Calculated properties

amorphous SiO<sub>2</sub> surface bearing 4.1 OH per square nanometer, etch step (*O)2Si(OH)2 + H2O(g) + H2O(g) → (*O)Si(OH)3 + *OH + H2O(g) (H2O breaking the Si-O back bond, with a second H2O as the proton's relay; once the site has reacted with 1 H2O), scission of the 1.63 Å bond at the Si with starting Si-O bonds of 1.61, 1.63, 1.63 and 1.63 Å, in-plane cell area 1.45 nm² by RPBE//r2SCAN+rVV10 (remark: r2SCAN+rVV10 missed its lab check on barriers; a barrierless path may exist; one patch of a glass that a learned potential made; one site of one small amorphous model; the surface is metastable, as it has a lower form) -> activation barrier (from the adsorbed state) 1.71 eV, transition-state energy (relative to the separated reactants) 1.03 eV, reverse barrier (from the adsorbed products) 1.14 eV
clean Mo(110), reaction SiMe2(nBu)(NMe2) → C8H20NSi* + H* (by C-H scission; SiMe2(nBu)(NMe2) = butyl(dimethylamino)dimethylsilane), 1.12 nm² of surface per supercell by optB88-vdW//r2SCAN+rVV10 (remark: r2SCAN+rVV10 missed its lab check on barriers; crowded by its periodic images) -> activation barrier (from the adsorbed state) 0.50 eV, transition-state energy (relative to the separated reactants) -1.00 eV
amorphous Si<sub>44</sub>N<sub>62</sub>H<sub>26</sub> (a model of SiN:H at 20 at.% H concentration), reaction Si-H + H2S → Si-SH + H2 of one molecule with one Si-H bond, arithmetic mean across 3 typical bonds by r2SCAN on r2SCAN+rVV10 geometries (remark: barely checked against measurements; the glass is a bond-switching model; probably about 0.2 eV too low, to judge by coupled cluster on molecules; at some sites it includes the molecule's move from another atom, where it may react more easily) -> activation barrier (from the molecule's lowest state beside the bond) 1.36 eV
otherwise clean Si(001)-(2×1) surface, reaction CH3* → CH2* + H* (decomposition of an adsorbed fragment; the group's H moves to a surface Si atom that is two bonds from its site, and its C atom bonds to a surface Si atom that is bonded to its site) at the two atoms of one dimer (Si-CH3 and Si-H), slab model with a 2.36 nm² lateral cell by RPBE//r2SCAN+rVV10 (remark: r2SCAN+rVV10 missed its lab check on barriers; a bare dimer is flat rather than buckled in some state; a state with two lone dangling bonds may have a lower, spin-polarized form) -> activation barrier 2.16 eV, reverse barrier 1.46 eV
bare Ru(0001), reaction SiMe3(NMe2) → C5H14NSi* + H* (by C-H scission; SiMe3(NMe2) = (dimethylamino)trimethylsilane), 1.01 nm² cell by RPBE//r2SCAN+rVV10 (remark: r2SCAN+rVV10 missed its lab check on barriers) -> activation barrier (from the adsorbed state) 0.61 eV, transition-state energy (relative to the separated reactants) 1.33 eV
otherwise H-terminated 4H-SiC(000-1) with bilayer steps, reaction H(g) + CH3* → CH2* + H2(g) (abstraction by a radical) at a surface Si atom at a step's edge, H on an adjacent Si, 2.62 nm² surface cell by rev-vdW-DF2//r2SCAN+rVV10 (remark: r2SCAN+rVV10 missed its lab check on barriers; a barrierless path may exist) -> activation barrier (from the adsorbed state) 0.11 eV, transition-state energy (relative to the separated reactants) 0.02 eV, reverse barrier (from the adsorbed products) 0.40 eV, overall barrier (largest rise from any state to a later one, desorption included) 0.11 eV
otherwise H-covered Ge(110), reaction Si4H10(g) → Si2H5* + Si2H5* (dissociative adsorption) at two bonded surface atoms (bare Ge and bare Ge), 1.36 nm² cell by HSE06-D3(BJ)//r2SCAN+rVV10 with a ωB97M-V cluster correction (remark: r2SCAN+rVV10 missed its lab check on barriers) -> activation barrier (from the adsorbed state) 1.04 eV, transition-state energy (relative to the separated reactants) 0.24 eV, reverse barrier 2.59 eV, overall barrier (largest rise from any state to a later one) 1.04 eV
clean W(110), reaction Ta(NMe2)5 → Ta(NMe2)4* + NMe2* (Ta(NMe2)5 = pentakis(dimethylamido)tantalum), 1.13 nm² of surface per supercell by rev-vdW-DF2//r2SCAN+rVV10 (remark: r2SCAN+rVV10 missed its lab check on barriers; the adsorbed molecule has a nearly broken bond) -> activation barrier (from the adsorbed state) 0.02 eV